{"compound": "KBiHf₂O₆", "space_group": "Pmm2, #25", "system": "-1.5% uniaxial deformation along [010]", "method": "r²SCAN", "lattice constant a [Å]": 4.093, "lattice constant b [Å]": 8.152, "lattice constant c [Å]": 4.165, "density [g/cm³]": 8.376, "mean distance to the nearest neighbour [Å]": 2.132, "shortest distance from Hf to its first shell of neighbours [Å]": 1.982}
{"compound": "Ti₂ZrWSi₄", "space_group": "Pm, #6", "method": "PET-OMat-S (machine-learned potential)", "lowest optical phonon at the zone centre (negative if imaginary) [cm⁻¹]": 124.8}
{"compound": "W2Mo2Se7Te", "space_group": "Pm", "system": "+2% biaxial strain in the (001) plane, other dimensions held", "method": "PBE0@PBE", "theoretical band gap [eV]": 1.79}
{"compound": "SnPS₃", "space_group": "C2/m, #12", "method": "r²SCAN+rVV10", "remark": "doubtful: it includes the strain energy of another functional's geometry", "formation energy [eV/atom]": -0.41}
{"compound": "BAl₃Sb₄", "space_group": "Pmm2, #25", "method": "GGA-PBEsol", "volume [Å³/atom]": 25.2}
{"compound": "TiPt₃SSe₇", "space_group": "Pm, #6", "method": "r²SCAN+D3(BJ)-ATM", "remark": "doubtful: it relaxed to a cell whose proportions differ from the given one's by over 8%", "formation energy [eV/atom]": -0.64}
{"compound": "ZrMoMn2Ru4", "space_group": "R-3m", "method": "PET-OMat-S (machine-learned potential)", "elastic constant C44 [GPa]": 61.11}
{"compound": "WAlN₂", "space_group": "P3m1, #156", "method": "rSCAN", "density of states within about 0.2 eV of the Fermi level [states/eV per atom]": 0.653, "mean Fermi velocity [10⁵ m/s]": 2.427}
{"compound": "Zr₂AlN MAX phase", "method": "RPBE", "density of states within about 0.2 eV of the Fermi level [states/eV per atom]": 0.376}
{"compound": "TiSnS4", "system": "sheet, -2% biaxial strain in its plane", "method": "HSE", "theoretical band gap [eV]": 0.70}
{"compound": "YAl₃N₄", "space_group": "R-3m, #166", "method": "GGA-PBE", "theoretical band gap [eV]": 0.46}
{"compound": "NbTa2ReSe8", "space_group": "P3m1", "method": "rev-vdW-DF2", "density of states within about 0.4 eV of the Fermi level [states/eV per atom]": 0.678}